Simulation summary

BaY2S4 (space group P-4m2) | HSE | theoretical minimum vertical gap between the valence and conduction bands: 1.47 eV
tin vanadium oxide Sn2VO6 (space group Pnnm) | r2SCAN+U+rVV10 | theoretical minimum vertical gap between the valence and conduction bands: 1.41 eV
BiCu2InTe4 (space group Pnma) | r2SCAN+rVV10 | theoretical minimum vertical gap between the valence and conduction bands: 0.72 eV
Cu2O(O2) (space group C2/c) | r2SCAN+U | theoretical minimum vertical gap between the valence and conduction bands: 1.17 eV
Li2Se (space group C2/m) | r²SCAN | theoretical minimum vertical gap between the valence and conduction bands: 3.46 eV
MgAl2SiC3 (space group Pnma) | HSE | theoretical minimum vertical gap between the valence and conduction bands: 3.09 eV
Al2GeSb2 (space group P21) | r2SCAN+rVV10 | theoretical minimum vertical gap between the valence and conduction bands: 1.20 eV
aluminum vanadium oxide Al2V2O7 (space group C2/c) | HSE | theoretical minimum vertical gap between the valence and conduction bands: 2.66 eV | density: 3.54 g/cm^3 | energy relative to competing phases: 65 meV atom⁻¹
Ba2Sr2MnFeWSbO12 (space group P42) | HSE | theoretical minimum vertical gap between the valence and conduction bands: 1.82 eV
Tl2RaGeTe4 (space group P-421c) | HSE | theoretical minimum vertical gap between the valence and conduction bands: 1.25 eV
Fe3AsO6 (space group R-3) | r2SCAN+U | theoretical minimum vertical gap between the valence and conduction bands: 1.56 eV
cesium bismuth iron oxide CsBi5Fe6O17 (space group C2) | HSE | theoretical minimum vertical gap between the valence and conduction bands: 3.07 eV
RbLaReTcO6 (space group C2/m) | HSE | theoretical minimum vertical gap between the valence and conduction bands: 2.13 eV | density: 7.98 g/cm^3 | energy relative to competing phases: 68 meV atom⁻¹
FeRhO3 (space group P63/mmc) | HSE | theoretical minimum vertical gap between the valence and conduction bands: 2.25 eV | density: 6.45 g/cm^3 | energy relative to competing phases: 24 meV atom⁻¹
LaNbF7 (space group P21) | HSE06+D3 | theoretical minimum vertical gap between the valence and conduction bands: 2.44 eV | density: 4.00 g/cm^3
Cr2(CN2)3 (space group R-3c) | r²SCAN | theoretical minimum vertical gap between the valence and conduction bands: 1.96 eV
BSe (space group R-3m) | HSE | theoretical minimum vertical gap between the valence and conduction bands: 3.94 eV | theoretical electronic band gap Eg with SOC included: 2.63 eV
RuO2F (space group C2/c) | HSE | theoretical minimum vertical gap between the valence and conduction bands: 1.16 eV | density: 5.25 g/cm^3 | energy relative to competing phases: 171 meV atom⁻¹
KCrTeSe (space group F-43m) | HSE | theoretical minimum vertical gap between the valence and conduction bands: 1.29 eV
BiVSiO6 (space group P21/c) | r2SCAN+rVV10 | theoretical minimum vertical gap between the valence and conduction bands: 2.60 eV
vanadium oxide VO2 (space group Pmma) | HSE | theoretical minimum vertical gap between the valence and conduction bands: 2.13 eV | density: 4.72 g/cm^3; vs experiment: VO2 (monoclinic, P21/c): density = 4.65 g/cm³ (X-ray density)
magnesium zinc selenide MgZnSe2 (space group R3m) | HSE | theoretical minimum vertical gap between the valence and conduction bands: 2.68 eV | density: 4.15 g/cm^3
Ta2SbO7 (space group P1) | r2SCAN+rVV10 | theoretical minimum vertical gap between the valence and conduction bands: 2.03 eV
niobium ruthenium sulfide NbRuS4 (space group P-1) | r2SCAN+rVV10 | theoretical minimum vertical gap between the valence and conduction bands: 0.84 eV
La2NiMnO6 (space group P-1) | r2SCAN+U | theoretical minimum vertical gap between the valence and conduction bands: 1.51 eV
Fe2SiO4 (space group Fddd) | HSE | theoretical minimum vertical gap between the valence and conduction bands: 2.39 eV
NaTl3Lu2Mn2Sc2S10 (space group P3m1) | HSE | theoretical minimum vertical gap between the valence and conduction bands: 1.82 eV
magnesium technetium oxide Mg2TcO4 (space group Imm2) | HSE | theoretical minimum vertical gap between the valence and conduction bands: 3.24 eV
strontium magnesium indium oxide SrMgIn2O5 (space group P-6m2) | r²SCAN | theoretical minimum vertical gap between the valence and conduction bands: 1.74 eV
zinc iron oxide Zn3FeO4 (space group Cmcm) | r2SCAN+U | theoretical minimum vertical gap between the valence and conduction bands: 0.56 eV
bismuth gallium oxide BiGaO3 (space group R3c) | HSE | theoretical minimum vertical gap between the valence and conduction bands: 4.38 eV
iron tungsten oxide Fe2W2O9 (space group C2/c) | HSE | theoretical minimum vertical gap between the valence and conduction bands: 3.76 eV | density: 6.61 g/cm^3 | energy relative to competing phases: 42 meV atom⁻¹